{"compound": "aluminium nitride", "system": "gallium substituting for aluminum adjacent to germanium substituting for aluminum (Ga_Al–Ge_Al)", "method": "hybrid DFT (HSE06)", "net spin moment (charge +1) [μB]": 0, "net spin moment (charge -1) [μB]": 0}
{"compound": "cubic Y2O3", "space_group": "Ia-3", "system": "Al on Y's site next to Ca on Y's site", "method": "hybrid DFT (HSE06)", "net spin moment (charge 0) [μB]": 1, "net spin moment (charge -1) [μB]": 0}
{"compound": "zinc telluride", "system": "nitrogen substituting for tellurium adjacent to hydrogen at an interstitial site (N_Te–Hᵢ)", "method": "hybrid DFT (HSE06)", "remark": "the host may rearrange around N_Te–H_i(-2)", "net spin moment (charge -2) [μB]": 0}
{"compound": "wurtzite beryllium monoxide", "system": "boron substituting for beryllium adjacent to lithium substituting for beryllium (B_Be–Li_Be)", "method": "hybrid DFT (HSE06)", "net spin moment (charge +1) [μB]": 1, "net spin moment (charge 0) [μB]": 0, "net spin moment (charge -2) [μB]": 0}
{"compound": "bixbyite diindium trioxide", "space_group": "Ia3̄, #206", "system": "carbon substituting for oxygen adjacent to hafnium substituting for indium (C_O–Hf_In)", "method": "hybrid DFT (HSE06)", "remark": "the host may rearrange around C_O–Hf_In(+5); C_O–Hf_In(+5) may not be converged", "net spin moment (charge +5) [μB]": 0}
{"compound": "monoclinic hafnium(IV) oxide", "system": "nitrogen substituting for oxygen adjacent to scandium substituting for hafnium (N_O–Sc_Hf)", "method": "hybrid DFT (HSE06)", "remark": "N_O–Sc_Hf(+3) has rearranged away from the named sites", "net spin moment (charge +3) [μB]": 1}
{"compound": "anatase titanium(IV) oxide", "system": "vacant oxygen site adjacent to a vacant titanium site (Va_O–Va_Ti)", "method": "hybrid DFT (HSE06)", "remark": "the host may rearrange around v_O–v_Ti(+1)", "net spin moment (charge +1) [μB]": 1}
{"compound": "CuAu-I ordered In₀.₅Ga₀.₅As", "system": "beryllium substituting for gallium adjacent to tellurium substituting for arsenic (Be_Ga–Te_As), an ordered alloy", "method": "hybrid DFT (HSE06)", "net spin moment (charge 0) [μB]": 0}
{"compound": "m-zirconium(IV) oxide", "system": "hafnium substituting for zirconium (Hf_Zr)", "method": "hybrid DFT (HSE06)", "net spin moment (charge 0) [μB]": 0}
{"compound": "indium gallium zinc oxide", "space_group": "P2/m, #10", "system": "vacant zinc site (Va_Zn), an ordered alloy", "method": "hybrid DFT (HSE06)", "net spin moment (charge -2) [μB]": 0}
{"compound": "zinc monoxide", "system": "tin substituting for zinc adjacent to tin substituting for zinc (Sn_Zn–Sn_Zn)", "method": "hybrid DFT (HSE06)", "net spin moment (charge +2) [μB]": 0}
{"compound": "molybdenite (moly disulfide)", "space_group": "P6₃/mmc, #194", "system": "tungsten substituting for molybdenum adjacent to a vacant molybdenum site (W_Mo–Va_Mo)", "method": "hybrid DFT (HSE06)", "remark": "W_Mo–v_Mo(-3) may not be converged", "net spin moment (charge -3) [μB]": 1}
{"compound": "gallium mononitride", "system": "fluorine substituting for nitrogen adjacent to hydrogen at an interstitial site (F_N–Hᵢ)", "method": "hybrid DFT (HSE06)", "net spin moment (charge +3) [μB]": 0, "net spin moment (charge +1) [μB]": 0}
{"compound": "beta-gallium sesquioxide", "system": "carbon substituting for oxygen adjacent to lithium substituting for gallium (C_O–Li_Ga)", "method": "hybrid DFT (HSE06)", "remark": "C_O–Li_Ga(-1) has rearranged away from the named sites", "net spin moment (charge -1) [μB]": 1}
{"compound": "corundum (aluminum(III) oxide)", "system": "lanthanum substituting for aluminum adjacent to silicon substituting for aluminum (La_Al–Si_Al)", "method": "hybrid DFT (HSE06)", "net spin moment (charge +3) [μB]": 2, "net spin moment (charge +2) [μB]": 1, "net spin moment (charge +1) [μB]": 0, "net spin moment (charge -1) [μB]": 0}
{"compound": "4H-carborundum", "space_group": "P6₃mc, #186", "system": "boron substituting for carbon adjacent to sulfur substituting for carbon (B_C–S_C)", "method": "hybrid DFT (HSE06)", "net spin moment (charge +1) [μB]": 0, "net spin moment (charge 0) [μB]": 1, "net spin moment (charge -1) [μB]": 0}